Be2Ni2Y [I4/mmm]
functional: r2SCAN+rVV10
energy of formation: -0.32 eV per atom

Sr4H4I3Br [Pmm2]
functional: DD-r2SCANH with spin-orbit coupling
calculated band gap: 5.14 eV

GeP2 [Pmc21]
functional: r²SCAN
density: 3.17 g/cm³

potassium azide [C2/m]
functional: HSE
calculated band gap: 5.58 eV

BaCdP2O7 [P-1]
functional: r2SCAN+rVV10
change of the mean refractive index with pressure: 4.77 10⁻³ per GPa
largest stress-optic coefficient: 5.2 per TPa
largest acousto-optic figure of merit for longitudinal sound: 2.18 10⁻¹⁵ s³/kg
largest Brillouin figure n⁷p²/ρv: 74.6 10⁻⁹ m² s/kg

CuCsTeO3 [C2/m]
functional: r²SCAN
density: 4.76 g/cm³
energy above competing phases: 52 meV/atom
cohesive energy: 3.73 eV/atom

Tl4GeO4 [I-4]
functional: r²SCAN
mean electron mass: 0.80 electron masses

La3BS6 [Cmc21]
functional: r²SCAN
hydrostatic piezoelectric coefficient: 5.1 pC/N
least principal strain coefficient in a field along the polar axis: 0.7 pC/N
largest piezoelectric shear coefficient: 13.1 pC/N
largest coupling of a shear thickness vibration: 2.9 %

Th2SnON [I-4m2]
functional: r²SCAN
phonon-limited resistivity at 300 K along the best direction in r2SCAN: 30.43 μΩ cm
ratio of the highest to the lowest resistivity by direction in r2SCAN: 78.87
phonon-limited resistivity at 77 K by Ziman's formula in r2SCAN: 10.57 μΩ cm
rise of the phonon-limited resistivity with temperature at 300 K in r2SCAN: 0.34 % per K
Drude lifetime of the electrons at 300 K in r2SCAN: 6.8 fs
plasma energy in r2SCAN: 4.00 eV

MgCu3S8 [C2/m]
functional: r²SCAN
net moment: 0.00 μB per atom

Th5Sc2Ir3 [P4/mbm]
functional: r²SCAN
highest vibration at Γ, without the longitudinal shift: 162 cm⁻¹
lowest optical vibration: 30 cm⁻¹
frequency of Sc in step with its own copies: 135 cm⁻¹

InAgLi2 [F-43m]
functional: GGA-PBEsol
phonon-limited resistivity at 300 K along the best direction: 7.71 μΩ cm
ratio of the highest to the lowest resistivity by direction: 1.00
phonon-limited resistivity at 77 K by Ziman's formula: 1.33 μΩ cm
rise of the phonon-limited resistivity with temperature at 300 K: 0.37 % per K
Drude lifetime of the electrons at 300 K: 11.5 fs
plasma energy in PBEsol: 7.44 eV

GaCa2SiC6 [P-6m2]
functional: r²SCAN
energy of formation: -0.24 eV per atom

SbTeO3F [P21]
functional: a learned potential, harmonic, on a structure that the potential relaxed and DFT didn't
lowest optical phonon at Γ (negative if imaginary) by a learned potential: 66 cm⁻¹
highest phonon at Γ without the LO shift by a learned potential: 809 cm⁻¹
lowest phonon among the waves that double the cell (negative if imaginary) by a learned potential: 36 cm⁻¹
most imaginary phonon (negative, or 0 if there is none) by a learned potential: 0 cm⁻¹
top of the phonon spectrum by a learned potential: 860 cm⁻¹
mean phonon frequency by a learned potential: 312 cm⁻¹

K4HgP2 [R-3m], temperature: 300
functional: Boltzmann equation in PET-MAD (on a structure that the potential relaxed and DFT didn't)
free path beyond which half of the heat is carried at 300 K by the Boltzmann equation in a learned potential: 20.3 nm

Au2SrRbSb2 [P-3m1]
functional: phonons alone in PBEsol, at 300 K
mean free path of electrons at 300 K: 17.2 nm

BST50 [R3m]
functional: r2SCAN+rVV10
volume: 12.3 Å³ per atom

Rb2HgTe2 [Cmc21]
functional: r2SCAN+rVV10
volume: 40.1 Å³ per atom

SnBi2Se4 [R3m]
functional: HSE
calculated least direct gap: 0.22 eV

LiYZn4 [Cmmm]
functional: r²SCAN
phonon-limited resistivity at 300 K along the best direction in r2SCAN: 20.28 μΩ cm
ratio of the highest to the lowest resistivity by direction in r2SCAN: 1.87
phonon-limited resistivity at 77 K by Ziman's formula in r2SCAN: 5.33 μΩ cm
rise of the phonon-limited resistivity with temperature at 300 K in r2SCAN: 0.353 % per K
Drude lifetime of the electrons at 300 K in r2SCAN: 7.8 fs
plasma energy in r2SCAN: 4.77 eV

SrHgTi2O6 [Pmc21]
functional: r²SCAN
remark: without LO-TO splitting
top optical phonon: 799 cm⁻¹

Ca4Sr2N3Cl3 [P-3m1]
functional: the Bethe-Salpeter equation (on r2SCAN's bands, from G0W0's gap)
calculated photon energy of the first bright exciton (counted from G0W0's gap): 3.21 eV

boron phosphate [Pc]
functional: PBE0
net moment: 0.00 μB per atom

ZrLu2Se4 [Cmmm]
functional: r2SCAN+rVV10
energy of formation: -1.86 eV per atom

CoLaGeH [P4/nmm]
functional: GGA-PBEsol
volume: 15.7 Å³ per atom

Zn2Cs2Te5 [C2/m]
functional: GGA-PBEsol
net moment: 0.00 μB per atom

AuRaH2 [Cmcm]
functional: r²SCAN
energy of formation: -0.38 eV per atom

RbCsO2 [Pmmn]
functional: r²SCAN
static permittivity: 6.6

Ta3Se2 [I4/mmm]
functional: r²SCAN
root-mean-square Fermi velocity: 6.31 10⁵ m/s
mean plasma frequency within the layers in r2SCAN: 5.12 eV

CuNi2TbSi6 [Cmcm]
functional: r²SCAN
remark: 4f moments left out
net moment: 0.00 μB per atom

GdFeCo2B2 [Cmmm]
functional: r²SCAN
net moment: 0.88 μB per atom

Na6Te5 [Imm2]
functional: r²SCAN
density: 3.66 g/cm³
cohesive energy: 2.48 eV/atom